zircon-type hafnium silicate, P_{Si}-V_{Hf} associate, charge -1, C1 symmetry, local vibrational mode: the 2nd highest of 2 found about its light atoms, in a phonon gap | PBEsol at r2SCAN's lattice (remark: its lab check passed, but had no case like this; further local modes may be missing; may lie within the host's longitudinal optical band) | harmonic wavenumber 704 cm⁻¹
CHCHCHC* dissociation into C2H2* and CHC* on the Al/Rh-terminated RhAl(110) surface | harmonic transition-state theory on optB88-vdW//rev-vdW-DF2 (remark: the same calculation in rev-vdW-DF2 missed its lab check on barriers; a much lower path may exist) | log10 of the forward rate constant in s⁻¹ at 200 °C -1.5 | log10 of the forward rate constant in s⁻¹ at 300 °C 1.1 | log10 of the forward rate constant in s⁻¹ at 400 °C 2.9 | lg(k_rev/s⁻¹) at 300 °C, site-normalised, unit coverages 0.1
reduced-density amorphous InGaZnO4 (ρ = 5.24 g cm⁻³), O atom (bonded to 2 In and 2 Zn; 3.97 Å from the defect) at an O vacancy (charge 0; the missing O was bonded to 1 Ga and 2 Zn; nearest metals Ga at 1.6 Å, Zn at 1.7 Å, Zn at 2.1 Å, Zn at 2.9 Å and Ga at 3.0 Å) | LAK on r2SCAN geometries (remark: such values missed their lab check; a learned potential made the glass; includes a lasting rearrangement of the glass) | nuclear quadrupole coupling constant C_Q of ¹⁷O -1.09 MHz
SiO2 in the amorphous state, one H2O molecule, at one cell's lowest site, centred 1.93 Å from the nearest atom of the undisturbed glass, closest contact H to O 1.65 Å, at rest | r2SCAN+rVV10 (remark: a learned potential made the glass) | sum of the net Bader charges of the molecule's atoms -0.01 e | longest molecular bond length 0.987 angstrom | maximum atomic displacement of the glass 0.50 angstrom | deformation energy of the glass 1.19 eV
amorphous HfO2 surface bearing 6.7 OH groups per nm², reaction O-[C5H13O2Si]* + MoO2Cl2 → O-MoOCl2(O[C5H13O2Si])* at a full inhibitor layer of trimethoxy(propyl)silane (bound by Si(nPr)(OMe)3 + H* → SiC5H13O2* + CH4O; 2.5 per nm²), 1.19 nm² cell | optB88-vdW//r2SCAN+rVV10 (remark: not checked against measurements; an unconfirmed saddle; one patch of a glass that a learned potential made) | apparent activation energy relative to the separated reactants 0.66 eV | activation barrier relative to the adsorbed state 1.18 eV
amorphous Ga-Zn oxide (Ga:Zn = 2:1), O atom (bonded to 3 Ga at 1.85 to 2.00 Å), defect-free, quenched sample 2 | r2SCAN with semicore states (remark: such values missed their lab check; a learned potential made the glass) | nuclear quadrupole coupling constant C_Q of ¹⁷O 4.83 MHz
β-Si3N4(0001) with surface group densities of 6.0 nm⁻² for OH and 6.0 nm⁻² for NH, etch step (*N)2(*NH)SiF + HF(g) + HF(g) → (*N)2SiF2···*NH2 + HF(g) (HF adding across the Si-N back bond (to *NH), with a second HF as the proton's relay), 1.50 nm² cell | r2SCAN+rVV10 (remark: the surface is metastable, as it has a lower form) | zero-point vibrational energy (ZPVE) correction to the barrier height from the adsorbed state 0.04 eV | ZPE correction to E_TS (referenced to the separated reactants) 0.19 eV | zero-point energy correction to the co-adsorption energy of the two reactant molecules 0.14 eV | ZPE(separated products) − ZPE(separated reactants) 0.15 eV
wurtzite AlN with Si replacing Al at the 180° domain wall on (10-10), the zigzag inversion boundary IDB*, at -2% biaxial strain across the polar axis, charge +1, one defect per 92 Å² of wall | r2SCAN+rVV10 (remark: not checked against measurements; uncorrected for its images' field, which can attract the wall) | E_bind (defect–wall, positive when attractive) 0.111 eV | absolute value of the defect energy difference between the two domains 0.000 eV
Mo(110) (clean surface), F atom (bonded to 3 Mo of the surface; one of 2 alike) of reacted F2 (split into 2 × F (on Mo)), coverage 0.89 per nm² | PBEsol ΔSCF on r2SCAN+rVV10 geometries (remark: not checked against measurements; other products may be lower) | F 1s XPS BE shift (ref. F bonded to F in F2 gas, adsorbate-free surface WF added) -7.37 eV
amorphous In-Ga-Zn oxide (In:Ga:Zn = 10:1:1), O atom (bonded to 4 In; 2.75 Å from the defect) at interstitial H (charge -1; as a hydroxyl; nearest metals Ga at 2.4 Å, In at 2.8 Å, In at 3.0 Å, In at 3.1 Å and In at 3.1 Å) | HSE06 on r2SCAN geometries (remark: such values missed their lab check; a learned potential made the glass; metals trap two of the electrons, and in HSE06 such forms are almost never as stable as charge +1; includes a lasting rearrangement of the glass; the sign means little, as η is near 1) | nuclear quadrupole coupling constant C_Q of ¹⁷O -2.18 MHz
Ge(100)-p(2×2) (bare surface, buckled dimers), reaction GeH4 → GeH3* + H*, 1.28 nm² cell | r2SCAN+rVV10 | length of the new Ge-Ge bond in the product 2.42 Å | length of the new H-Ge bond in the product 1.55 angstrom
unsupported ultrathin film of alpha-phase Al2O3 (corundum, R-3c) consisting of 6 cation layers parallel to (0001), indexed on a 4.8 × 4.8 × 13.0 Å cell, bare | one-shot HSE06 on r2SCAN+rVV10 orbitals and geometries (remark: this method missed its lab check; the k-mesh can miss a band edge) | ionisation energy I from bulk E_v (mean of top and bottom faces) 7.61 eV
the aqueous equilibrium [Ni(C2H3O2)(H2O)5]⁺ ⇌ [Ni(C2H3O2)(OH)(H2O)4] + H⁺, ligand, in any protonation state: acetate | ωB97M-V/SMD//B3LYP-D4 with 12 explicit outer waters (remark: this method missed its lab check; the method's mean absolute error on like measurements is 1.6 log units) | pKa (25 °C) 8.6 | standard Gibbs energy of reaction (Δ_rG°) at 25 °C 49.3 kJ mol⁻¹
amorphous TiO2 surface bearing 4.1 OH groups per nm², reaction C4H9S* + H* → BuSH at a full inhibitor layer of butanethiol (bound by BuSH + OH* → C4H9S* + H2O; 2.7 per nm²), 1.46 nm² cell | optB88-vdW//r2SCAN+rVV10 (remark: r2SCAN+rVV10 missed its lab check on layers' densities and losses; a higher saddle may lie on the way; one patch of a glass that a learned potential made; the reference surface relaxed to a lower form) | ΔE‡ 0.90 eV
isolated slab with 8 metal-atom layers built from bulk P42/nmc ZrO2 in the (100) orientation, indexed on a 3.6 × 3.6 × 5.2 Å cell, with 5 H2O taken up on each face per 37 Å² cell | r2SCAN+rVV10 (remark: not checked against measurements; some molecules are loosely bound and turn easily; sensitive to the arrangement of H; the k-mesh can miss a band edge) | mean ionization potential (IP) of the top and bottom surfaces 6.05 eV | electron affinity referenced to the mean vacuum level of the two surfaces 1.42 eV | calculated band-gap energy (counting any surface states) 4.64 eV
gas-phase DI channel e⁻ + CuI2 → 2e⁻ + CuI⁺ + I | PBE0-D3(BJ)//ωB97X-D3(BJ) (remark: not checked against measurements; the double hybrid and the other functionals disagree; includes a large, rough spin-orbit shift) | thermodynamic threshold (T = 0 K) 10.71 eV